DFT results

LDA (VWN) gives the (001) surface plane of rocksalt SY (16.6-Å-thick slab) a theoretical band gap of 0.0 eV. Experiment gives bulk SY (Fm-3m) a band gap of 0 eV (a metal, no gap).